{"compound": "gray As", "space_group": "R-3m", "system": "+1.2% uniaxial strain along [1-100]", "method": "PBE+D3(BJ)", "mean transverse strain [%]": -0.369}
{"compound": "CSi2", "space_group": "P-3m1", "system": "-0.75% uniaxial strain along [11-20]", "method": "GGA-PBEsol", "mean transverse strain [%]": 0.155}
{"compound": "Sb2B3N5", "space_group": "R3m", "system": "-2% uniaxial strain along [0001]", "method": "GGA-PBEsol", "mean transverse strain [%]": 0.121}
{"compound": "lutetium orthotantalate (LuTaO4)", "space_group": "P2/c, monoclinic", "system": "uniaxial strain ∥ [100]: +1.5%", "method": "GGA-PBE", "mean transverse strain [%]": -0.716}
{"compound": "InAlAsSb", "space_group": "P3m1, trigonal", "system": "uniaxial strain ∥ [11-20]: -3%", "method": "LDA", "mean transverse strain [%]": 0.800}
{"compound": "W3Mo4", "space_group": "R3m, rhombohedral", "system": "uniaxial strain ∥ [0001]: +0.75%", "method": "GGA-PBEsol", "mean transverse strain [%]": -0.235}
{"compound": "Hf2ZrTi2N5", "space_group": "R-3m, rhombohedral", "system": "uniaxial strain ∥ [0001]: -1.5%", "method": "GGA-PBE", "mean transverse strain [%]": 0.445}
{"compound": "W4SSe7", "space_group": "P3m1, trigonal", "system": "uniaxial strain ∥ [1-100]: +3.6%", "method": "PBE+D3(BJ)", "mean transverse strain [%]": -0.575}
{"compound": "Ga5N2P2As", "space_group": "R3m, rhombohedral", "system": "uniaxial strain ∥ [0001]: -2%", "method": "GGA-PBE", "mean transverse strain [%]": 0.464}
{"compound": "27R-SiC", "space_group": "R3m", "system": "-1% uniaxial strain along [1-100]", "method": "GGA-PBEsol", "mean transverse strain [%]": 0.155}
{"compound": "Ba2ScNbO6", "space_group": "P4/mmm, tetragonal", "system": "uniaxial strain ∥ [110]: -0.5%", "method": "r²SCAN", "mean transverse strain [%]": 0.125}
{"compound": "CuGaCr4S8", "space_group": "F-43m, cubic", "system": "uniaxial strain ∥ [111]: +2%", "method": "GGA-PBE", "remark": "doubtful", "mean transverse strain [%]": -0.557}
{"compound": "tetragonal chalcocite (dicopper sulfide)", "system": "uniaxial strain ∥ [110]: -0.5%", "method": "r²SCAN", "mean transverse strain [%]": 0.203}
{"compound": "NbOsO4", "space_group": "Cmmm, orthorhombic", "system": "uniaxial strain ∥ [100]: +1%", "method": "r²SCAN", "mean transverse strain [%]": -0.354}
{"compound": "TiMoN2", "space_group": "P-6m2, hexagonal", "system": "uniaxial strain ∥ [0001]: +0.5%", "method": "GGA-PBE", "mean transverse strain [%]": -0.136}
{"compound": "anatase titanium(IV) oxide", "system": "uniaxial strain ∥ [001]: +1.2%", "method": "GGA-PBEsol", "mean transverse strain [%]": -0.352}